With DFT (PBEsol), we obtain for T1-phase sodium niobate (-1.5% (001) biaxial strain) (remark: doubtful) a m_h* (harmonic average over directions) of 1.729 m_0.

Calculations on HfSi5N8 (No. 6) with DFT (PBE) yield an average volume per atom of 11.6 Å^3/atom.

With LAK, we obtain for Cu4SnAs10 (copper tin arsenide) (No. 160) a CBM effective mass of 0.18 m_0.

With PBE+D3(BJ), we obtain for MoWS4 (molybdenum tungsten sulfide) (No. 12) (remark: doubtful) a CBM effective mass of 0.57 m_0.

With PET-OMat-S (machine-learned potential), we obtain for K2BiSbTe4 (No. 12) an average volume per atom of 37.3 Å^3/atom.

With DFT (PBE), we obtain for InScN2 (indium scandium nitride) (No. 115) a ΔH_f of -0.93 eV atom⁻¹.

With PET-MAD-S 1.6 (machine-learned potential), we obtain for Y2In3AlN6 (Amm2) a ΔH_f of -0.76 eV atom⁻¹.

Calculations on tetragonal perovskite BTO (-0.8% (110) biaxial strain) with r2SCAN meta-GGA yield a ΔE vs. the undeformed cell of 1.822 meV/atom and a mean in-plane stress σ_∥ (positive = tensile) of -2.401 GPa.

Calculations on a two-dimensional crystal of Mo2ReS3Se3 with DFT (PBEsol) (remark: doubtful: the average over energy may be far from the value at the Fermi level itself, and can even change the other way) yield a DOS within ~0.2 eV of E_F of 0.708 states/eV per atom.

Calculations on strontium lanthanum gallate (No. 107) with DFT (PBEsol) yield an average volume per atom of 13.2 Å^3/atom.

With PET-OMat-S (machine-learned potential), we obtain for Ta2W3NbC6 (tantalum tungsten niobium carbide) (No. 8) a min. optical phonon freq. at Γ (imag. as negative) of 121.3 1/cm.

Calculations on MgZnAs2O7 (No. 5) with MACE-MPA-0 (machine-learned potential) yield an average volume per atom of 12.3 Å^3/atom.

Calculations on intermetallic Au7Cu3 (No. 5) (+3% (100) biaxial strain) with PBE+D3(BJ) yield a computed bandgap of 0.00 eV.

Calculations on Sr5Rh10Ni4B10 (Fmmm) with DFT (PBE) yield a unit-cell edge length a of 5.553 Å, a b of 9.898 Å and a c-axis lattice parameter of 28.56 Å.

Calculations on In2GaSb2As (No. 156) with SevenNet-0 (machine-learned potential) yield an average volume per atom of 32.1 Å^3/atom.

With DFT (PBE), we obtain for BiCuSeO (No. 129) (8 GPa) (remark: without LO-TO splitting) a highest-frequency Γ mode without LO–TO splitting of 435 1/cm.